Simulation summary

At the r2SCAN on HSE06 geometries level, Al on Ti's site next to a vacancy of O in anatase TiO2 (I41/amd) (charge +2, spin 1/2, about C1 symmetry, nucleus: Ti with 6 O at 1.82 to 2.11 Å, 2.11 Å from the atom with the most spin) (remark: the defect's images may have set the spin's place; in a test radical the isotropic part was over 25% off the all-electron value) shows an isotropic hyperfine parameter a for ⁴⁷Ti of 3.99 MHz and an A_dip(⁴⁷Ti) (A∥ = A_iso + 2A_dip) of -0.20 MHz. At the harmonic transition-state theory on optB88-vdW//rev-vdW-DF2 level, the reaction Ru(EtCp)* → Ru* + (EtCp)* on Al-terminated RuAl(100) (remark: the same calculation in rev-vdW-DF2 missed its lab check on barriers; no saddle, and the path may rise further) shows a 200 °C forward rate constant, log10(k/s⁻¹) of -2.9, a 300 °C forward rate constant, log10(k/s⁻¹) of -0.1, a 400 °C forward rate constant, log10(k/s⁻¹) of 1.9 and a base-10 logarithm of the per-site reverse rate constant in s⁻¹ at 300 °C and unit coverages of 11.3. At the r2SCAN + Kubo-Greenwood on PBEsol geometries level, randomly placed Mo atoms on Si sites in Mo3Si (Pm-3n) (3.1 per 100 lattice sites, or 12% of the Si sites, atoms at rest, averaged over directions) (remark: not checked against measurements) shows a residual resistivity ρ_0 of 58.1 micro-ohm cm and a specific residual resistivity of the defects ρ_0/c of 19 μΩ cm per % of sites. According to PBE0-D3(BJ)//ωB97X-D3(BJ), the reaction ZrOI2(g) → ZrI2(g) + O(g) (remark: not checked against measurements) has a ΔE_diss(0 K) of 7.41 eV. According to optB88-vdW//rev-vdW-DF2, a chemisorbed H atom on acac-modified Rh(111) (ligand density 2.5 nm⁻²) (1.57 nm² cell, acac: acetylacetonate) (remark: the same calculation in rev-vdW-DF2 missed its lab check on clean surfaces; the clean surface's cell may differ in width) has an adsorption energy relative to that on the clean surface (positive = destabilized) of 0.26 eV. According to TASK on r2SCAN+rVV10 geometries, phosphorus-doped 2H-WS2 (P63/mmc) at a doping level of 7.7×10²⁰ atoms/cm³ (2.08% S-site substitution) (bulk layered material, ordered neutral dopants, lattice constants fixed at pristine r2SCAN+rVV10 values, SOC neglected) (remark: not checked against measurements) has a shift of the valence band maximum on doping, referenced to the host atomic cores of 0.112 eV, a band-unfolding weight of the VBM state of 94 %, a P contribution to the valence band maximum of 3.6 %, an energy shift of the bottom of the conduction band on doping, with the cores of the host atoms lined up of 0.023 eV, a retained spectral weight at the conduction band minimum (CBM) of 97 % and a P character of the CBM of 0.2 %. According to DFT-PBEsol, polar orthorhombic ZrO2 (space group 29) with cation-site Mg at 6.25% and compensating O vacancies on 3.12% of the O sublattice (zero external stress, single Zr30Mg2O62 SQS cell, lowest-lying free (unconstrained) switching path found, 32-f.u. cell) (remark: not checked against measurements) has a ferroelectric switching barrier of 9.7 meV per formula unit. According to DFT-HSE06, an O vacancy near the interface in HfO2/SiO2/Si(001) (2.7 Å into the amorphous HfO2 from interface 2, the first interface of SiO2 with HfO2, at a site bonded to 3 Hf, Fermi level at the VBM of Si, against O2 molecules) (remark: one site in one model; a lower structure may be missing; not checked against measurements) has a formation energy of the defect with charge q = +2 of 5.15 eV.